Computed values

[HSE06 hybrid DFT] Si on C's site near the interface of nitrided SiO2 on the polar faces of 4H-SiC, 0.7 Å into the 4H-SiC from interface 1, the Si face, (0001), of 4H-SiC against nitrided SiO2, at a site bonded to 4 Si (remark: one site in one model; includes a wider rearrangement of the stack; this method missed its lab check): transition level above valence band of amorphous SiO2 (+1/0) = 3.90 eV, transition level below conduction band of amorphous SiO2 (+1/0) = 3.57 eV